First-principles data

revPBE predicts that the (10-11) surface of 3R-CaSi2 in R-3m (12.9 Å film) has a surface energy of 0.89 J/m2.